{"compound": "a-SiOCN containing 11 at.% H (Si40O40N18C10H14 cell)", "system": "one HCl molecule, at one cell's bottleneck, in a ring of 10 Si, 3 C, 2 N and 5 O atoms, centred 2.26 Å from the nearest atom of the undisturbed glass, closest contact H to O 1.34 Å", "method": "rev-vdW-DF2 on r²SCAN+rVV10 geometries", "remark": "not checked against measurements; the glass is a bond-switching model; for the intact gas, which may also react with the glass", "overall permeation barrier along the optimal minimum-energy path (MEP) through the glass, referenced to the isolated gas species [eV]": 1.30, "migration barrier from the lowest-energy site to the highest saddle point on the most favorable path through the glass [eV]": 1.84}
{"compound": "sp²-bonded a-BN", "system": "one NH3 molecule, at one cell's bottleneck, in a ring of 8 B and 8 N atoms, centred 2.24 Å from the nearest atom of the undisturbed glass, closest contact H to N 2.07 Å", "method": "PBE0-D3(BJ) on r²SCAN+rVV10 geometries", "remark": "not checked against measurements; the glass is a bond-switching model; for the intact gas, which may also react with the glass; a lower path may be missing", "overall permeation barrier along the optimal minimum-energy path (MEP) through the glass, referenced to the isolated gas species [eV]": 1.36, "migration barrier from the lowest-energy site to the highest saddle point on the most favorable path through the glass [eV]": 2.73}
{"compound": "amorphous SiCN:H with a hydrogen content of 39 at.% (simulation cell Si36N22C28H54)", "system": "one Kr atom, at one cell's bottleneck, in a ring of 13 Si, 10 C and 3 N atoms, centred 1.66 Å from the nearest atom of the undisturbed glass, closest contact Kr to H 2.51 Å", "method": "rev-vdW-DF2 on r²SCAN+rVV10 geometries", "remark": "not checked against measurements; the glass is a bond-switching model", "overall permeation barrier along the optimal minimum-energy path (MEP) through the glass, referenced to the isolated gas species [eV]": 1.02, "migration barrier from the lowest-energy site to the highest saddle point on the most favorable path through the glass [eV]": 1.25}
{"compound": "phosphosilicate glass with one P to eight Si (modelled as Si32P4O74)", "system": "one CH4 molecule, at one cell's bottleneck, centred 2.08 Å from the nearest atom of the undisturbed glass, closest contact H to O 2.08 Å", "method": "r²SCAN+rVV10", "remark": "not checked against measurements; the glass is a bond-switching model", "overall permeation barrier along the optimal minimum-energy path (MEP) through the glass, referenced to the isolated gas species [eV]": 1.14, "migration barrier from the lowest-energy site to the highest saddle point on the most favorable path through the glass [eV]": 1.48, "ΔZPE (permeation barrier) [eV]": 0.13}
{"compound": "non-crystalline SiOₓ of composition x = 1.5 (Si44O66 cell)", "system": "one H2O molecule, at one cell's bottleneck, in a ring of 6 Si and 6 O atoms, centred 2.13 Å from the nearest atom of the undisturbed glass, closest contact H to O 1.79 Å", "method": "PBE0-D3(BJ) on r²SCAN+rVV10 geometries", "remark": "not checked against measurements; the glass is a bond-switching model", "overall permeation barrier along the optimal minimum-energy path (MEP) through the glass, referenced to the isolated gas species [eV]": 0.76, "migration barrier from the lowest-energy site to the highest saddle point on the most favorable path through the glass [eV]": 1.33}
{"compound": "amorphous Ta2O5 network", "system": "one He atom, at one cell's bottleneck, in a ring of 5 Ta and 5 O atoms, centred 1.88 Å from the nearest atom of the undisturbed glass, closest contact He to O 2.15 Å", "method": "rev-vdW-DF2 on r²SCAN+rVV10 geometries", "remark": "not checked against measurements; a learned potential made the glass", "overall permeation barrier along the optimal minimum-energy path (MEP) through the glass, referenced to the isolated gas species [eV]": 0.79, "migration barrier from the lowest-energy site to the highest saddle point on the most favorable path through the glass [eV]": 0.76}
{"compound": "organosilicate glass (SiCOH) with CH2 as a quarter of its bridges (modelled as Si32C16O48H32)", "system": "one CO2 molecule, at one cell's bottleneck, in a ring of 9 Si, 1 C and 8 O atoms, centred 2.24 Å from the nearest atom of the undisturbed glass, closest contact O to H 2.08 Å", "method": "r²SCAN on r²SCAN+rVV10 geometries", "remark": "not checked against measurements; the glass is a bond-switching model; a lower path may be missing", "overall permeation barrier along the optimal minimum-energy path (MEP) through the glass, referenced to the isolated gas species [eV]": 1.17, "migration barrier from the lowest-energy site to the highest saddle point on the most favorable path through the glass [eV]": 1.35}
{"compound": "amorphous Al3O3N network", "system": "one Ar atom, at one cell's bottleneck, in a ring of 6 Al, 2 N and 4 O atoms, centred 0.66 Å from the nearest atom of the undisturbed glass, closest contact Ar to Al 2.27 Å", "method": "PBE0-D3(BJ) on r²SCAN+rVV10 geometries", "remark": "not checked against measurements; a learned potential made the glass; bonds of the glass change", "overall permeation barrier along the optimal minimum-energy path (MEP) through the glass, referenced to the isolated gas species [eV]": 5.45, "migration barrier from the lowest-energy site to the highest saddle point on the most favorable path through the glass [eV]": 3.24}
{"compound": "OSG (SiCOH) with two methyl groups per three Si atoms (modeled as Si27C18O45H54)", "system": "one CH4 molecule", "method": "PBE0-D3(BJ) on r²SCAN+rVV10 geometries", "remark": "not checked against measurements; the glass is a bond-switching model; in some cells the gas only turns or shifts at the saddle, or one of the path's saddles is unconfirmed, so the barrier may be too low, or a lower path may be missing, or the top is approximate, as no saddle converged, or what the saddle joins is unconfirmed, or the barrier is only a lower bound for its path", "median Ea for permeation (highest transition state on the easiest route through the glass vs. the free gas, n = 5 cells) [eV]": 0.15, "median diffusion activation energy ED (5 cells, maximum along the most favourable pathway through the glass, measured from the most stable site) [eV]": 0.41}
{"compound": "amorphous HfSiO4 network", "system": "one Kr atom, at one cell's bottleneck, in a ring of 2 Hf, 5 Si and 7 O atoms, centred 2.26 Å from the nearest atom of the undisturbed glass, closest contact Kr to O 2.74 Å", "method": "rev-vdW-DF2 on r²SCAN+rVV10 geometries", "remark": "not checked against measurements; a learned potential made the glass", "overall permeation barrier along the optimal minimum-energy path (MEP) through the glass, referenced to the isolated gas species [eV]": 1.87, "migration barrier from the lowest-energy site to the highest saddle point on the most favorable path through the glass [eV]": 2.18}
{"compound": "amorphous ZrO2", "system": "one Ne atom", "method": "PBE0-D3(BJ) on r²SCAN+rVV10 geometries", "remark": "not checked against measurements; a learned potential made the glass", "median Ea for permeation (highest transition state on the easiest route through the glass vs. the free gas, n = 5 cells) [eV]": 3.08, "median diffusion activation energy ED (5 cells, maximum along the most favourable pathway through the glass, measured from the most stable site) [eV]": 2.54}
{"compound": "amorphous HfO2 network", "system": "one He atom, at one cell's bottleneck, in a ring of 4 Hf and 4 O atoms, centred 1.89 Å from the nearest atom of the undisturbed glass, closest contact He to O 2.09 Å", "method": "PBE0-D3(BJ) on r²SCAN+rVV10 geometries", "remark": "not checked against measurements; a learned potential made the glass; the top is approximate, as no saddle converged", "overall permeation barrier along the optimal minimum-energy path (MEP) through the glass, referenced to the isolated gas species [eV]": 1.43, "migration barrier from the lowest-energy site to the highest saddle point on the most favorable path through the glass [eV]": 1.36}
{"compound": "Si44N62H26 model of a-SiN:H with 20% hydrogen content", "system": "one N2 molecule, at one cell's bottleneck, in a ring of 7 Si and 7 N atoms, centred 1.82 Å from the nearest atom of the undisturbed glass, closest contact N to H 2.21 Å", "method": "r²SCAN+rVV10", "remark": "not checked against measurements; the glass is a bond-switching model; for the intact gas, which may also react with the glass", "overall permeation barrier along the optimal minimum-energy path (MEP) through the glass, referenced to the isolated gas species [eV]": 2.88, "migration barrier from the lowest-energy site to the highest saddle point on the most favorable path through the glass [eV]": 2.45, "ΔZPE (permeation barrier) [eV]": 0.07}
{"compound": "amorphous Si4O5N2 network", "system": "one H2O molecule, at one cell's bottleneck, in a ring of 6 Si, 3 N and 3 O atoms, centred 1.77 Å from the nearest atom of the undisturbed glass, closest contact H to N 1.87 Å", "method": "PBE0-D3(BJ) on r²SCAN+rVV10 geometries", "remark": "not checked against measurements; a learned potential made the glass; for the intact gas, which may also react with the glass", "overall permeation barrier along the optimal minimum-energy path (MEP) through the glass, referenced to the isolated gas species [eV]": 0.52, "migration barrier from the lowest-energy site to the highest saddle point on the most favorable path through the glass [eV]": 1.04}
{"compound": "H-free amorphous silicon oxycarbide with 9 at.% C (Si42C10O64 model)", "system": "one N2 molecule, at one cell's bottleneck, in a ring of 12 Si, 1 C and 11 O atoms, centred 2.82 Å from the nearest atom of the undisturbed glass, closest contact N to O 2.90 Å", "method": "r²SCAN+rVV10", "remark": "not checked against measurements; the glass is a bond-switching model; for the intact gas, which may also react with the glass; the top is approximate, as no saddle converged", "overall permeation barrier along the optimal minimum-energy path (MEP) through the glass, referenced to the isolated gas species [eV]": -0.11, "migration barrier from the lowest-energy site to the highest saddle point on the most favorable path through the glass [eV]": 0.17, "ΔZPE (permeation barrier) [eV]": 0.03}
{"compound": "OSG (SiCOH) with one methyl group per three Si atoms (modeled as Si30C10O55H30)", "system": "one H2 molecule, at one cell's bottleneck, centred 2.27 Å from the nearest atom of the undisturbed glass, closest contact H to H 2.19 Å", "method": "r²SCAN on r²SCAN+rVV10 geometries", "remark": "not checked against measurements; the glass is a bond-switching model; the gas only turns or shifts at the saddle; the top is approximate, as no saddle converged", "overall permeation barrier along the optimal minimum-energy path (MEP) through the glass, referenced to the isolated gas species [eV]": 0.17, "migration barrier from the lowest-energy site to the highest saddle point on the most favorable path through the glass [eV]": 0.21}
{"compound": "amorphous SiO2 network", "system": "one triplet O2 molecule, at one cell's bottleneck, in a ring of 7 Si and 7 O atoms, centred 2.1 Å from the nearest atom of the undisturbed glass, closest contact O to O 2.59 Å", "method": "r²SCAN+rVV10", "remark": "not checked against measurements; a learned potential made the glass; the search can miss sites where the gas takes an electron or reacts", "overall permeation barrier along the optimal minimum-energy path (MEP) through the glass, referenced to the isolated gas species [eV]": 0.44, "migration barrier from the lowest-energy site to the highest saddle point on the most favorable path through the glass [eV]": 0.75, "ΔZPE (permeation barrier) [eV]": 0.05}
{"compound": "hydrogenated a-C containing 36 atom % H (C96H54 supercell)", "system": "one CO molecule, at one cell's bottleneck, in a ring of 23 C atoms, centred 1.57 Å from the nearest atom of the undisturbed glass, closest contact O to H 2.06 Å", "method": "r²SCAN on r²SCAN+rVV10 geometries", "remark": "not checked against measurements; the glass is a bond-switching model; for the intact gas, which may also react with the glass", "overall permeation barrier along the optimal minimum-energy path (MEP) through the glass, referenced to the isolated gas species [eV]": 1.94, "migration barrier from the lowest-energy site to the highest saddle point on the most favorable path through the glass [eV]": 1.47}
{"compound": "hydrogenated amorphous silicon carbide (SiC:H) with 42% H (modelled as Si40C44H60)", "system": "one H2O molecule, at one cell's bottleneck, centred 1.59 Å from the nearest atom of the undisturbed glass, closest contact H to H 1.77 Å", "method": "r²SCAN on r²SCAN+rVV10 geometries", "remark": "not checked against measurements; the glass is a bond-switching model; what the saddle joins is unconfirmed; the barrier is only a lower bound for its path; a lower path may be missing", "overall permeation barrier along the optimal minimum-energy path (MEP) through the glass, referenced to the isolated gas species [eV]": 0.60, "migration barrier from the lowest-energy site to the highest saddle point on the most favorable path through the glass [eV]": 0.82}
{"compound": "carbon-doped oxide (SiCOH) with one CH3 per Si (amorphous Si22C22O33H66 model)", "system": "one Ar atom, at one cell's bottleneck, centred 1.78 Å from the nearest atom of the undisturbed glass, closest contact Ar to H 2.56 Å", "method": "r²SCAN+rVV10", "remark": "not checked against measurements; the glass is a bond-switching model", "overall permeation barrier along the optimal minimum-energy path (MEP) through the glass, referenced to the isolated gas species [eV]": 0.44, "migration barrier from the lowest-energy site to the highest saddle point on the most favorable path through the glass [eV]": 0.59, "ΔZPE (permeation barrier) [eV]": 0.02}
{"compound": "a-SiBCN containing 8 at.% H (Si28B24N54C8H10 cell)", "system": "one triplet O2 molecule, at one cell's bottleneck, in a ring of 7 Si, 4 B and 11 N atoms, centred 1.86 Å from the nearest atom of the undisturbed glass, closest contact O to H 2.14 Å", "method": "rev-vdW-DF2 on r²SCAN+rVV10 geometries", "remark": "not checked against measurements; the glass is a bond-switching model; the search can miss sites where the gas takes an electron or reacts; for the intact gas, which may also react with the glass", "overall permeation barrier along the optimal minimum-energy path (MEP) through the glass, referenced to the isolated gas species [eV]": 0.86}
{"compound": "amorphous InGaZnO4 network", "system": "one H2 molecule, at one cell's bottleneck, in a ring of 1 Ga, 1 In, 2 Zn and 4 O atoms, centred 2 Å from the nearest atom of the undisturbed glass, closest contact H to Zn 1.97 Å", "method": "PBE0-D3(BJ) on r²SCAN+rVV10 geometries", "remark": "not checked against measurements; a learned potential made the glass; bonds of the glass change; for the intact gas, which may also react with the glass", "overall permeation barrier along the optimal minimum-energy path (MEP) through the glass, referenced to the isolated gas species [eV]": 1.63, "migration barrier from the lowest-energy site to the highest saddle point on the most favorable path through the glass [eV]": 1.43}
{"compound": "amorphous H12Si108 (a-Si:H, 10 at.% H)", "system": "one NH3 molecule", "method": "r²SCAN+rVV10", "remark": "not checked against measurements; a learned potential made the glass; for the intact gas, which may also react with the glass; in some cells the gas only turns or shifts at the saddle, or the barrier is only a lower bound for its path, or a lower path may be missing, or the top is approximate, as no saddle converged, or what the saddle joins is unconfirmed, or another electronic state may be lower", "median Ea for permeation (highest transition state on the easiest route through the glass vs. the free gas, n = 5 cells) [eV]": 2.62, "gas permeation activation barrier with zero-point vibrational energy (free gas to the highest point on the easiest path through the amorphous matrix, median for 5 cells) [eV]": 2.71}
{"compound": "amorphous SiCN:H with a hydrogen content of 21 at.% (simulation cell Si46N32C26H28)", "system": "one He atom, at one cell's bottleneck, in a ring of 8 Si, 4 C and 4 N atoms, centred 1.65 Å from the nearest atom of the undisturbed glass, closest contact He to H 1.86 Å", "method": "rev-vdW-DF2 on r²SCAN+rVV10 geometries", "remark": "not checked against measurements; the glass is a bond-switching model", "overall permeation barrier along the optimal minimum-energy path (MEP) through the glass, referenced to the isolated gas species [eV]": 0.54, "migration barrier from the lowest-energy site to the highest saddle point on the most favorable path through the glass [eV]": 0.60}